Simulation summary

r2SCAN meta-GGA gives Bi at the Σ5 (001) twist boundary in body-centred cubic Mo (solute on the roomiest Mo site, 0.99 nm² of boundary per solute atom) (remark: this method missed its lab check) an energy of the segregated solute minus that of the solute on a substitutional site in bulk Mo of -1.29 eV.
RPBE predicts that Bi at the Mo/α-Al$_2$O$_3$ coincidence phase boundary, (110) plane of Mo against the Al-terminated (0001) plane of α-Al$_2$O$_3$ (interfacial solute density of one atom per 0.77 nm², 11:4 surface cells in coincidence at 7.1°, Al$_2$O$_3$ side strained by 2.4% and -3.9%) (remark: not checked against measurements; an idealized interface, with no sites tried inside the Al2O3; the cell's two interfaces act on each other across the thin layer) has an energy change on moving the solute from a substitutional site in bulk Mo to the most stable segregation site of -1.89 eV.